DFT results

r2SCAN+rVV10 run on Li2Nb4O13Sr3 (I4/mmm, No. 139) finished: width of the clear window above the lowest plasmon = 2.33 eV, width of the hyperbolic range of photon energy = 0.38 eV, chroma C* = 21, lightness L* = 23, redness a* = -2, yellowness b* = -21
r²SCAN run on Ga5MgO8 (F-43m, No. 216) finished: width of the clear window above the lowest plasmon = 0.12 eV, width of the hyperbolic range of photon energy = 0.00 eV, chroma C* = 36, lightness L* = 30, redness a* = 34, yellowness b* = 13
r²SCAN run on perovskite CaO3Ru finished: width of the clear window above the lowest plasmon = 0.54 eV, width of the hyperbolic range of photon energy = 0.00 eV, chroma C* = 11, lightness L* = 55, redness a* = -4, yellowness b* = -10
r2SCAN+rVV10 run on As3In4Te (I-42m, No. 121) finished: width of the clear window above the lowest plasmon = 0.87 eV, width of the hyperbolic range of photon energy = 0.00 eV, chroma C* = 9, lightness L* = 62, redness a* = -4, yellowness b* = -8